Simulation summary

Q: What does r²SCAN give for a (100) film of TiNbO4 (about 13 Å thick ({110} on the underlying tetragonal axes), with S for the outermost O) (remark: doubtful)?
A: The work function Φ is 5.4 eV.

Task: estimate the r²SCAN result for a substitutional copper impurity at the calcium site in calcite (calcium carbonate) (25% Cu).
Answer: calculated widest DOS gap near the Fermi level EF 3.448 eV and calculated ε(lowest unoccupied) − ε(highest occupied) 1.312 eV

Q: What does vdW-DF-C09 give for the (010) surface of RhMnS4 (P21/c) (11.0 Å film) (remark: doubtful)?
A: The calculated band gap Eg is 0.2 eV.

Q: What does GGA-PBE give for a (11-20)-oriented InScNP surface (R3m, no. 160) (3.8 Å film)?
A: The ionization potential is 5.4 eV.